Calculated properties

HgTaS2(0001) slab (R-3m, rhombohedral) / r2SCAN+rVV10 / vacuum work function 5.03 eV
Fe8Co7Ni(112) slab (P4/mmm, tetragonal) / r²SCAN / vacuum work function 4.65 eV
NiPd2GaTe2(0001) slab (P6_3/mmc, hexagonal), spin-restricted / r²SCAN / vacuum work function 4.57 eV
KIn2Sb2(01-15) slab (R-3m, rhombohedral) / r2SCAN+rVV10 / vacuum work function 3.74 eV
MoTc4Si3(10-1) slab (C2/m, monoclinic) / r²SCAN / vacuum work function 4.77 eV
BaNi2P4 (Immm), (011) surface, no spin / r²SCAN / vacuum work function 2.61 eV
Au2Hg(101) slab (Immm, orthorhombic) / r2SCAN+rVV10 / vacuum work function 4.89 eV
rock-salt VH(210) slab / r²SCAN / vacuum work function 3.70 eV